According to DFT (r2SCAN), Ca2Ti3O8 [C2/m] has a bulk modulus of 141 GPa.
According to DFT (r2SCAN), Zr4CoBi2 [I4/mcm] has a bulk modulus of 85 GPa.
According to DFT (r2SCAN), Y2AgAl3 [Cm] has a bulk modulus of 81 GPa.
At the DFT (r2SCAN) level, BaAg4Al4 [P4_2/nmc] shows a bulk modulus of 71 GPa.
According to r2SCAN+rVV10, HgBi2 [C2/c] has a bulk modulus of 39 GPa.
According to r2SCAN+rVV10, C4H14CaN2O7 [P-1] has a bulk modulus of 17 GPa.
According to DFT (r2SCAN), BaN4 [P-1] has a bulk modulus of 41 GPa.
According to DFT (r2SCAN), TaNb2Al2 [P4/mbm] has a bulk modulus of 173 GPa.
At the DFT (r2SCAN) level, HoWC2 [Pnma] shows a bulk modulus of 222 GPa.
According to r2SCAN+rVV10, Sr3Al2P4 [Pnnm] has a bulk modulus of 54 GPa.
According to DFT (r2SCAN), Pd5GaSb [P4/mmm] has a bulk modulus of 156 GPa.
According to DFT (r2SCAN), Sc4CTe2S [P2/m] has a bulk modulus of 91 GPa.
At the DFT (r2SCAN) level, Mg4PdGa2 [Cmmm] shows a bulk modulus of 64 GPa.
At the DFT (r2SCAN) level, Cr4AlB6 [Cmmm] shows a bulk modulus of 230 GPa.
At the DFT (r2SCAN) level, CaMg2Ge2 [I4/mmm] shows a bulk modulus of 53 GPa.
According to DFT (r2SCAN), Y2NiIrAl4 [Amm2] has a bulk modulus of 101 GPa.